Q: What does r²SCAN give for ordered Sc0.75In0.25N (space group I4/mmm, No. 139)?
A: The lowest zone-centre optic mode frequency (negative when imaginary) is 175.9 1/cm, the Tr(κL)/3 at room temperature is 17.63 W/(m·K), the 300 K lattice thermal conductivity (LTC) transverse to the c axis is 18.45 W/(m·K), the c-axis κ_lat at room temperature is 15.99 W/(m·K) and the average κL at room temperature (isotopically pure) is 17.65 W/(m·K).

Q: What does PET-OMat-S (machine-learned potential) give for AlMn3V2 (space group Cmmm, No. 65) (uniaxial strain ε = +1.6% along [100])?
A: The lowest zone-centre optic mode frequency (negative when imaginary) is 172.6 1/cm.